DFT results

[r²SCAN] LiPd (Pnma): calculated E_gap = 0.00 eV
[r2SCAN+rVV10] CaCdGe2N4 (Pc): calculated E_gap = 1.87 eV
[HSE] MgZnNF (I41md): calculated E_gap = 2.18 eV
[GW (G0W0@r2SCAN)] SnSi7 (P63mc), start: r²SCAN: calculated E_gap = 0.70 eV
[r2SCAN+rVV10] Ca2HgCdMo4O16 (P-4): calculated E_gap = 2.47 eV
[HSE] Ca2ZnTiO5 (Pnma): calculated E_gap = 3.35 eV
[r²SCAN] V2Bi (I4/mmm): calculated E_gap = 0.00 eV
[r2SCAN+rVV10] Ga2ThI6 (P21/c): calculated E_gap = 2.61 eV